Simulation summary

Formula, Symmetry, Case, Functional, Remark, Result
Fe2CoPd, P4/mmm, -, SevenNet-l3i5 (machine-learned potential), doubtful: it relaxed to a cell whose proportions differ from the given one's by over 8%, C44 97.98 GPa
HfZrGe2O8, #82, "neutral point defect V_Ge (site 2 of 2), 24-atom cell, from the pure elements", PBEsol, doubtful: it includes the strain energy of another functional's geometry, energy of formation 11.6 eV
GeSb2Te4, -, "neutral point defect Te_Ge in a sheet, 28-atom cell", r²SCAN, doubtful, electron affinity χ 4.1 eV
perovskite KMgF3, -, "point defect Na_K, 1 in 7", PBE+D3(BJ), -, calculated widest gap in the density of states around EF 7.200 eV; calculated gap between the highest occupied and lowest unoccupied levels 7.200 eV
BaZnF4, Cmc21, "(010) surface, 7.3 Å film", B3LYP, -, calculated minimum vertical band gap 7.154 eV
BaSrHf2O6, #123, -, LDA, -, E_form -3.8 eV per atom
LaRuSi3 (1 0 0) surface, #107, 8.5 Å film, r²SCAN, -, density of states within about 0.2 eV of the Fermi energy 0.423 states/eV per atom
LaYGeI2, #160, -, HSE06, -, calculated minimum vertical band gap 0.887 eV
Cd2HgSTe2 (0 1 0) surface, #44, 6.7 Å film, LDA, doubtful: it includes the strain energy of another functional's geometry, γ_surf 0.4 J/m^2
Fe8Co4NiPd3, #25, -, PET-OMat-S (machine-learned potential), -, E_form 0.0 eV per atom
InGa2Al3P2N4, #8, -, PBE, -, volume per atom 15 Å^3/atom
CoNiSi4, #123, -, PBEsol, -, E_form -0.5 eV per atom